Task: estimate the HSE06-D3(BJ)//r2SCAN+rVV10 result for the etch step (*Si)SiF3 + *Si-F → *Si + *Si + SiF4(g) (SiF4 leaving, with a neighbour's F; once the site has reacted with 2 F2) on Si(111), with one F on each top Si atom (1.15 nm² cell) (remark: r2SCAN+rVV10 missed its lab check on barriers; an adsorbed atom starts beneath the surface).
Answer: energy barrier 1.03 eV and energy barrier of the back reaction from the adsorbed products 1.51 eV

Q: What does ωB97M-V//r2SCAN+rVV10 give for the reaction Ru(CO)3(dmbd·H)* + H2 → RuH(CO)3(dmbd·H)* + H* (with that H on an atom that held the fragment) on methylated amorphous SiO2 (a model of SiOCH), with 2.8 Si-CH3 and 1.4 OH per nm², carrying the product of O-H* + Ru(dmbd)(CO)3 → O-Ru(CO)3(dmbd·H)* (1.45 nm² cell) (remark: not checked against measurements; one patch of a glass that a learned potential made; the slab may have a lower form)?
A: The ETS − EIS, with the adsorbed state as initial state (IS) is 1.32 eV, the transition-state energy referenced to the reactants at infinite separation is 1.25 eV and the reaction energy from the separated reactants to the adsorbed products is 0.35 eV.